First-principles data

Within r²SCAN, Sc₂MgZr intermetallic [R3m, rhombohedral] is found to have a magnitude of the Zr quadrupole coupling constant of 24.4 MHz and a maximum zirconium nuclear quadrupole resonance (NQR) frequency of 7.32 MHz.
Within r²SCAN, Sr2NiPt4Sb3 [P-4m2] is found to have a magnitude of the Ni quadrupole coupling constant of 4.06 MHz and a maximum nickel nuclear quadrupole resonance (NQR) frequency of 2.14 MHz.
Within r²SCAN+rVV10, HgAuUTe3 [Cmcm] is found to have a magnitude of the Au quadrupole coupling constant of 183 MHz and a maximum gold nuclear quadrupole resonance (NQR) frequency of 98.8 MHz.
Within r²SCAN+rVV10, the calcium gold chloride CaAu₂Cl₈ [C2/c, monoclinic] is found to have a magnitude of the Au quadrupole coupling constant of 34.5 MHz and a maximum gold nuclear quadrupole resonance (NQR) frequency of 18.6 MHz.
Y2NiIr [P21/m] was studied in r²SCAN, where its magnitude of the Ir quadrupole coupling constant equals 297 MHz and its maximum iridium nuclear quadrupole resonance (NQR) frequency equals 154 MHz.
Within r²SCAN, PdAuGa₄ intermetallic [I4₁/amd, tetragonal] is found to have a magnitude of the Au quadrupole coupling constant of 24.2 MHz and a maximum gold nuclear quadrupole resonance (NQR) frequency of 12.1 MHz.
LaIrIn3 [Pnma] was studied in r²SCAN, where its magnitude of the Ir quadrupole coupling constant equals 74.3 MHz and its maximum iridium nuclear quadrupole resonance (NQR) frequency equals 37.2 MHz.
Li₂HgHF₆ [C2/m, monoclinic] was studied in r²SCAN, where its magnitude of the Hg quadrupole coupling constant equals 126 MHz and its maximum mercury nuclear quadrupole resonance (NQR) frequency equals 62.9 MHz.
Sr2IrC [Immm] was studied in r²SCAN+rVV10, where its magnitude of the Ir quadrupole coupling constant equals 1766 MHz and its maximum iridium nuclear quadrupole resonance (NQR) frequency equals 883 MHz.
Within r²SCAN+U, the calcium copper rhodium oxide CaCuRhO₄ [C2/c, monoclinic] is found to have a magnitude of the Cu quadrupole coupling constant of 53.4 MHz, a maximum copper nuclear quadrupole resonance (NQR) frequency of 27.4 MHz, an EFG tensor eigenvalue Vzz for Rh of 14.2 ×10²¹ V/m² and an asymmetry parameter of the electric field gradient at Rh of 0.79.
Within r²SCAN, CaAu₄Al₄ intermetallic [P4₂/nmc, tetragonal] is found to have a magnitude of the Au quadrupole coupling constant of 248 MHz and a maximum gold nuclear quadrupole resonance (NQR) frequency of 124 MHz.
Within r²SCAN, the calcium tantalum platinum germanide Ca₂TaPt₃Ge₄ [P4̄m2, tetragonal] is found to have a magnitude of the Ta quadrupole coupling constant of 282 MHz and a maximum tantalum nuclear quadrupole resonance (NQR) frequency of 60.4 MHz.